Computed values

Task: estimate the LAK on r2SCAN geometries result for an H on metal at an O vacancy holding one H (charge +1) in non-crystalline InGaZnO₄ formed by cooling at 3 kelvin per picosecond (remark: such values missed their lab check, which had only other elements; a learned potential made the glass; some sites include a lasting rearrangement of the glass).
Answer: size of the quadrupole coupling C_Q of ²H (mean over the 3 sites where it's bonded to 1 In and 1 Ga) 0.080 MHz and size of the quadrupole coupling C_Q of ²H (mean over the 5 sites where it's bonded to 1 In and 1 Zn) 0.048 MHz